First-principles data

We ran PBEsol on HSE06 geometries on a defect pair of a La substitutional on Hf and the Li interstitial in m-HfO2 (charge +2, spin 1, about C1 symmetry, nucleus: Hf with 7 O at 2.04 to 2.20 Å and 1 Li at 2.51 Å, 2.08 Å from the atom with the most spin) and found that its Voronoi spin population of the atom is -0.013 electrons.
We ran DD-PBE0 on HSE06 geometries on a defect pair of a Sr substitutional on Hf and a Ta substitutional on Hf in ordered Hf0.5Zr0.5O2 (#7) (polar orthorhombic phase, Hf and Zr in alternate (001) planes, charge 0, spin 1/2, about C1 symmetry, nucleus: Hf with 7 O at 2.03 to 2.26 Å, 2.08 Å from the atom with the most spin) (remark: this charge is never the stable one) and found that its Voronoi spin population of the atom is -0.013 electrons.
When a defect pair of a substitutional B dopant and the Ni interstitial in diamond cubic Si (#227) (charge 0, spin 1/2, about Cs symmetry, nucleus: B with 4 Si at 2.07 to 2.17 Å and 1 Ni at 2.10 Å, part of the defect, 2.1 Å from the atom with the most spin) is calculated with r2SCAN on HSE06 geometries (remark: another electronic state than HSE06's), the Voronoi spin population of the atom is 0.009 electrons.
We ran r2SCAN on HSE06 geometries on a Pd substitutional on Si in 4H-SiC (#186) (4H polytype, charge -2, spin 1, on the hexagonal site of Si, about C3v symmetry, nucleus: Si with 4 C at 1.80 to 1.90 Å, 3.08 Å from the atom with the most spin, mean of 3 alike) (remark: the ground state is unsure) and found that its Voronoi spin population of the atom is 0.009 electrons.